Calculated properties

compound & symmetry & system & functional & remark & result \\
\hline
Pd4AgAu2 & C2 & C2 order & SCAN+rVV10 & doubtful: it includes the strain energy of another functional's geometry & formation enthalpy -0.08 eV/atom \\
rhombohedral CsK$_2$Au$_3$Sb$_2$ & R$\bar{3}$m, no. 166 & - & PBEsol+D3 & - & CBM effective mass 0.11 m_e \\
monoclinic HfSn$_2$S$_2$Se$_4$ & Cm, no. 8 & +0.8% [010] uniaxial strain & optPBE-vdW & - & calculated lowest direct bandgap 0.934 eV \\
trigonal Au$_5$Ag$_4$Bi & P3m1, no. 156 & keeping the Au$_5$In$_4$Bi lattice & DFT-PBEsol & - & average DOS within approximately ±0.2 eV of the Fermi level 0.405 states/eV per atom \\
tetragonal CrFe$_2$Ru & P4mm, no. 99 & - & DFT (LDA) & not the ground state & total magnetic moment per atom 1.13 μB/atom \\
tetragonal MgFePd$_6$ & P4/mmm, no. 123 & (001)-plane biaxial strain: -1% & MVS & - & calculated band gap E$_g$ 0.00 eV \\
triclinic C$_7$H$_7$IO$_4$ & P$\bar{1}$, no. 2 & - & PBEsol+D3 & - & calculated band gap E$_g$ 2.37 eV \\
orthorhombic CaSc$_2$O$_4$ & Pnma, no. 62 & ε = +4.5% along [010], all other strain components zero & rigid-ion Morse (force field) & - & energy difference ΔE with respect to the unstrained lattice 22.62 meV/atom; σ$_{uniaxial}$ (tensile > 0) 12.96 GPa \\
monoclinic KLiZn$_3$O$_4$ & Cm, no. 8 & - & DFT (LDA) & - & calculated band gap E$_g$ 1.73 eV \\
monoclinic Li$_5$IrO$_4$ & C2/m, no. 12 & - & TM & - & average DOS within approximately ±0.2 eV of the Fermi level 0.273 states/eV per atom; spin polarization near E$_F$ -99.92 %; maximum local spin moment 1.340 Bohr magnetons \\
tetragonal Sr$_3$In$_2$O$_6$ & I4/mmm, no. 139 & - & HSE06+BSE & - & optical reflectivity at a wavelength of 589 nm 13.86 %; refractive index at 589 nm 2.186 \\
monoclinic C$_6$H$_4$BCl$_3$N$_2$Se & C2/m, no. 12 & - & rVV10 & without LO-TO splitting & top zone-centre optical mode 3159 1/cm \\
orthorhombic Ga$_5$InP$_4$Sb$_2$ & Pmm2, no. 25 & - & DFT (LDA) & doubtful: it includes the strain energy of another functional's geometry & formation enthalpy -0.24 eV/atom \\
Sr2MgGeN & P21/m & - & DFT (r2SCAN) & doubtful & average DOS within approximately ±0.2 eV of the Fermi level 0.538 states/eV per atom \\
monoclinic AuAsO$_4$ & C2/c, no. 15 & - & DFT (LDA) & doubtful: it includes the strain energy of another functional's geometry & formation enthalpy -0.86 eV/atom \\
monoclinic BeZnHg3Te5 & Pm, no. 6 & -1% (001) biaxial strain & DFT (r2SCAN) & - & volume 31.0 A^3/atom \\
orthorhombic TaPt$_2$Pd & Pmmn, no. 59 & (001)-plane biaxial strain: -1.6% & DFT (r2SCAN) & - & lattice constant a 4.503 Å; b-axis lattice constant 5.471 Å; lattice parameter c 4.940 Å; density ρ 18.49 g/cm^3; mean distance to the closest neighbouring atom 2.732 Å; shortest Ta–neighbor distance in the first coordination shell 2.736 Å \\
NiAu3In & I4mm & at 5 GPa & DFT (r2SCAN) & - & volume 16.3 A^3/atom \\
cubic LiMnAu$_2$ & Fm$\bar{3}$m, no. 225 & up-up-down-down magnetic structure & PBEsol+SOC & - & total magnetic moment per atom 0.00 μB/atom \\
cubic WCo$_7$ & Fm$\bar{3}$m, no. 225 & - & DFT-PBEsol & - & lattice constant a 7.033 Å; density ρ 11.39 g/cm^3; mean distance to the closest neighbouring atom 2.487 Å \\
monoclinic FeSbO$_4$ & C2, no. 5 & - & hybrid DFT (HSE06) & - & maximum local spin moment 4.136 Bohr magnetons \\
monoclinic Sc$_4$Mn$_2$Fe$_2$Si$_3$Ge & Pm, no. 6 & (010)-plane biaxial strain: -3% & DFT (r2SCAN) & - & longest Ge bond length in the first coordination shell 2.778 Å; out-of-plane strain normal to (010) 2.477 % \\
tetragonal BiGaO$_2$S & P4mm, no. 99 & - & DFT (LDA) & - & single-crystal elastic constant C13 66.71 GPa; single-crystal elastic constant C33 135.9 GPa; single-crystal elastic constant C44 32.26 GPa; polycrystalline Poisson's ratio ν (Hill average) 0.317; speed of sound (longitudinal, polycrystalline) 4.903 km/s; polycrystalline transverse sound velocity 2.539 km/s \\
berndtite (SnS$_2$) & P$\bar{3}$m1, no. 164 & under +3.6% shear between [1$\bar{1}$00] and [11$\bar{2}$0] & HSE06+BSE & - & binding energy of the first direct exciton 0.411 eV \\